First-principles data

According to derived from r2SCAN and from the RPA on the volume (on PBEsol's orbitals), CsRbAt2 (space group R-3m) has a RPA-induced shrinkage of 4.2 %. According to derived from r2SCAN and from the RPA on the volume (on PBEsol's orbitals), B2 RbI has a RPA-induced shrinkage of 3.7 %.